Computed values

[r2SCAN+rVV10] Cr2SeSBr2 [Pmm2]: conduction-band effective mass = 0.59 mₑ
[r2SCAN+rVV10] RaTaN2 (radium tantalum nitride) [P4/nmm]: ρ = 10.20 g/cc, cohesive energy per atom = 6.03 eV per atom, density of states at the Fermi energy = 0.394 per eV per atom